At the r2SCAN+U+rVV10 level, 4H-strontium manganite in P6_3/mmc shows a density of 5.49 g/cm³ and an energy above competing phases of -41 meV/atom.

According to r²SCAN, cadmium sulfate in Cmcm has a density of 4.39 g/cm³, an energy above competing phases of -92 meV/atom and a cohesive energy of 4.10 eV/atom. Experiment gives CdSO4 (rhombic, Pmn21) a density of 4.69 g/cm³.

According to HSEsol, Ag8Mg16Al7AsTe32 in I-42m has a formation energy of -0.70 eV/atom.

At the r2SCAN+rVV10 level, a (101)-oriented surface of gugiaite (Ca2BeSi2O7) (remark: about 1.5 eV more on a face of like energy) shows a semilocal electron affinity of 1.14 eV and a semilocal ionisation energy of 6.90 eV.